Task: estimate the r2SCAN result for a Zn atom (bonded to 4 O; 2.81 Å from the defect) at interstitial H (charge +1; as a hydroxyl; nearest metals Zn at 2.3 Å, Ga at 2.4 Å, Zn at 2.8 Å, Zn at 2.9 Å and Zn at 3.1 Å) in amorphous InGaZnO4 of low density (5.53 g/cm³) (remark: such values missed their lab check; a learned potential made the glass).
Answer: quadrupole coupling C_Q of ⁶⁷Zn 13.9 MHz and field-gradient asymmetry η 0.47

Q: What does HSE06 on r²SCAN geometries give for a Zn atom (bonded to 4 O; 3.96 Å from the defect) at an O vacancy (charge 0; the missing O was bonded to 1 Ga and 2 Zn; nearest metals Ga at 1.5 Å, Zn at 1.6 Å, Zn at 2.6 Å, Ga at 2.9 Å and Zn at 3.7 Å) in amorphous 1:3:6 indium-gallium-zinc oxide (remark: such values missed their lab check; a learned potential made the glass; includes a lasting rearrangement of the glass)?
A: The quadrupole coupling C_Q of ⁶⁷Zn is -13.5 MHz.

Task: estimate the LAK on r²SCAN geometries result for a Zn atom (bonded to 4 O; to 5 O without the defect; 2.32 Å from the defect) at an O vacancy (charge +2; the missing O was bonded to 1 In and 3 Zn; nearest metals In at 2.1 Å, Zn at 2.3 Å, Zn at 2.5 Å, Zn at 2.8 Å and Ga at 3.4 Å) in amorphous 1:1:2 indium-gallium-zinc oxide (remark: such values missed their lab check; a learned potential made the glass).
Answer: quadrupole coupling C_Q of ⁶⁷Zn 24.2 MHz

Task: estimate the r2SCAN result for a Zn atom (bonded to 5 O at 1.94 to 2.29 Å) in amorphous In-Ga-Zn oxide (In:Ga:Zn = 3:1:2) (defect-free, quenched sample 7) (remark: such values missed their lab check; a learned potential made the glass).
Answer: quadrupole coupling C_Q of ⁶⁷Zn 15.4 MHz and field-gradient asymmetry η 0.71

Q: What does r2SCAN give for a Zn atom (bonded to 4 O; 3.70 Å from the defect) at an O vacancy (charge 0; the missing O was bonded to 4 Zn; nearest metals Zn at 1.5 Å, Zn at 1.8 Å, Zn at 1.9 Å, Zn at 3.2 Å and Zn at 3.3 Å) in amorphous 1:1:4 indium-gallium-zinc oxide (remark: such values missed their lab check; a learned potential made the glass; the sign means little, as η is near 1)?
A: The quadrupole coupling C_Q of ⁶⁷Zn is -13.8 MHz and the field-gradient asymmetry η is 0.91.

Q: What does HSE06 on r²SCAN geometries give for a Zn atom (bonded to 4 O; 2.54 Å from the defect) at interstitial H (charge -1; as a hydroxyl; nearest metals Zn at 2.5 Å, In at 2.7 Å, Ga at 2.8 Å, In at 2.8 Å and In at 3.0 Å) in amorphous 1:3:2 indium-gallium-zinc oxide (remark: such values missed their lab check; a learned potential made the glass; metals trap two of the electrons, and in HSE06 such forms are almost never as stable as charge +1; includes a lasting rearrangement of the glass)?
A: The quadrupole coupling C_Q of ⁶⁷Zn is -21.1 MHz.

Q: What does r2SCAN give for a Zn atom (bonded to 4 O at 1.86 to 2.13 Å) in amorphous 4:2:3 indium-gallium-zinc oxide (quenched structure 3, no defects) (remark: such values missed their lab check; a learned potential made the glass)?
A: The quadrupole coupling C_Q of ⁶⁷Zn is 26.1 MHz and the field-gradient asymmetry η is 0.63.

Task: estimate the r2SCAN result for a Zn atom (bonded to 4 O; 2.40 Å from the defect) at interstitial H (charge +1; as a hydroxyl; nearest metals Zn at 2.4 Å, Zn at 2.5 Å, Zn at 2.5 Å, Zn at 2.6 Å and Zn at 2.7 Å) in amorphous InZnO_x (In/Zn = 1/5) (remark: such values missed their lab check; a learned potential made the glass; includes a lasting rearrangement of the glass).
Answer: quadrupole coupling C_Q of ⁶⁷Zn -16.3 MHz and field-gradient asymmetry η 0.54

Task: estimate the LAK on r²SCAN geometries result for a Zn atom (bonded to 5 O at 2.03 to 2.26 Å) in amorphous GaZnO_x (Ga/Zn = 2/1) (quenched structure 2, no defects) (remark: such values missed their lab check; a learned potential made the glass).
Answer: quadrupole coupling C_Q of ⁶⁷Zn 14.5 MHz

Task: estimate the r2SCAN result for a Zn atom (bonded to 5 O; 3.80 Å from the defect) at interstitial H (charge -1; as H on metal; nearest metals Zn at 1.8 Å, In at 1.8 Å, Zn at 3.0 Å, Ga at 3.0 Å and In at 3.0 Å) in amorphous 2:1:2 indium-gallium-zinc oxide (remark: such values missed their lab check; a learned potential made the glass; usually not the lowest form at this charge; includes a lasting rearrangement of the glass).
Answer: quadrupole coupling C_Q of ⁶⁷Zn 10.3 MHz and field-gradient asymmetry η 0.39

Task: estimate the r2SCAN result for a Zn atom (bonded to 3 O; to 4 O without the defect; 1.78 Å from the defect) at an O vacancy (charge 0; the missing O was bonded to 1 In and 3 Zn; nearest metals Zn at 1.8 Å, Zn at 1.8 Å, Zn at 1.8 Å, In at 2.2 Å and Zn at 3.1 Å) in amorphous InZnO_x (In/Zn = 1/3) (remark: such values missed their lab check; a learned potential made the glass; includes a lasting rearrangement of the glass).
Answer: quadrupole coupling C_Q of ⁶⁷Zn 15.8 MHz and field-gradient asymmetry η 0.70

Q: What does HSE06 on r²SCAN geometries give for a Zn atom (bonded to 5 O; 3.81 Å from the defect) at interstitial H (charge -1; as a hydroxyl; nearest metals Zn at 2.4 Å, Ga at 2.5 Å, Zn at 2.5 Å, Zn at 2.5 Å and Ga at 3.0 Å) in amorphous GaZnO_x (Ga/Zn = 1/2) (remark: such values missed their lab check; a learned potential made the glass; metals trap two of the electrons, and in HSE06 such forms are almost never as stable as charge +1)?
A: The quadrupole coupling C_Q of ⁶⁷Zn is 13.3 MHz.

Q: What does r2SCAN give for a Zn atom (bonded to 4 O; to 5 O without the defect; 2.28 Å from the defect) at an O vacancy (charge +2; the missing O was bonded to 2 In and 2 Zn; nearest metals In at 2.0 Å, Zn at 2.3 Å, Zn at 2.3 Å, In at 3.0 Å and Zn at 3.4 Å) in amorphous 3:1:1 indium-gallium-zinc oxide (remark: such values missed their lab check; a learned potential made the glass; includes a lasting rearrangement of the glass)?
A: The quadrupole coupling C_Q of ⁶⁷Zn is 21.1 MHz and the field-gradient asymmetry η is 0.83.

Task: estimate the LAK on r²SCAN geometries result for a Zn atom (bonded to 4 O; 2.29 Å from the defect) at an O vacancy holding two H (charge 0; as two H on metals; the missing O was bonded to 4 In; nearest metals In at 2.3 Å, In at 2.6 Å, In at 2.6 Å, In at 2.8 Å and Zn at 3.0 Å) in amorphous InZnO_x (In/Zn = 1/2) (remark: such values missed their lab check; a learned potential made the glass; the sign means little, as η is near 1).
Answer: quadrupole coupling C_Q of ⁶⁷Zn -24.4 MHz

Task: estimate the r²SCAN with semicore states result for a Zn atom (bonded to 4 O at 1.95 to 2.03 Å) in amorphous InZnO_x (In/Zn = 1/1) (quenched structure 2, no defects) (remark: such values missed their lab check; a learned potential made the glass).
Answer: quadrupole coupling C_Q of ⁶⁷Zn 23.4 MHz

Q: What does LAK on r²SCAN geometries give for a Zn atom (bonded to 3 O and 1 H; to 4 O without the defect; 2.25 Å from the defect) at an O vacancy holding two H (charge 0; as two H on metals; the missing O was bonded to 2 In, 1 Ga and 1 Zn; nearest metals In at 1.8 Å, Ga at 2.1 Å, Zn at 2.4 Å, In at 2.4 Å and In at 3.4 Å) in amorphous 2:3:1 indium-gallium-zinc oxide (remark: such values missed their lab check; a learned potential made the glass)?
A: The quadrupole coupling C_Q of ⁶⁷Zn is 44.5 MHz.

Q: What does r2SCAN give for a Zn atom (bonded to 3 O; to 4 O without the defect; 1.51 Å from the defect) at an O vacancy (charge 0; the missing O was bonded to 1 Ga and 3 Zn; nearest metals Zn at 1.5 Å, Zn at 1.6 Å, Zn at 1.6 Å, Ga at 2.7 Å and In at 3.5 Å) in amorphous In-Ga-Zn oxide (In:Ga:Zn = 1:2:1) (remark: such values missed their lab check; a learned potential made the glass; the sign means little, as η is near 1)?
A: The quadrupole coupling C_Q of ⁶⁷Zn is 21.2 MHz and the field-gradient asymmetry η is 0.98.

Task: estimate the LAK on r²SCAN geometries result for a Zn atom (bonded to 4 O; 3.46 Å from the defect) at an O vacancy holding one H (charge -1; as H on metal; the missing O was bonded to 4 Zn; nearest metals Zn at 1.4 Å, Zn at 1.6 Å, Zn at 1.8 Å, Zn at 2.2 Å and Zn at 3.6 Å) in amorphous GaZnO_x (Ga/Zn = 1/5) (remark: such values missed their lab check; a learned potential made the glass; metals trap two of the electrons, and in HSE06 such forms are almost never as stable as charge +1).
Answer: quadrupole coupling C_Q of ⁶⁷Zn -15.3 MHz

Task: estimate the LAK on r²SCAN geometries result for a Zn atom (bonded to 4 O at 1.91 to 1.96 Å) in amorphous In-Ga-Zn oxide (In:Ga:Zn = 2:2:1) (defect-free, quenched sample 6) (remark: such values missed their lab check; a learned potential made the glass; the sign means little, as η is near 1).
Answer: quadrupole coupling C_Q of ⁶⁷Zn 6.1 MHz

Task: estimate the LAK on r²SCAN geometries result for a Zn atom (bonded to 5 O; 3.96 Å from the defect) at an O vacancy (charge +2; the missing O was bonded to 2 In and 2 Zn; nearest metals Zn at 2.3 Å, In at 2.6 Å, Zn at 2.8 Å, In at 2.8 Å and Ga at 3.1 Å) in amorphous In-Ga-Zn oxide (In:Ga:Zn = 5:1:3) (remark: such values missed their lab check; a learned potential made the glass; includes a lasting rearrangement of the glass).
Answer: quadrupole coupling C_Q of ⁶⁷Zn -19.4 MHz

Task: estimate the LAK on r²SCAN geometries result for a Zn atom (bonded to 4 O at 1.97 to 2.05 Å) in amorphous In-Ga-Zn oxide (In:Ga:Zn = 5:1:6) (defect-free, quenched sample 2) (remark: such values missed their lab check; a learned potential made the glass).
Answer: quadrupole coupling C_Q of ⁶⁷Zn 17.1 MHz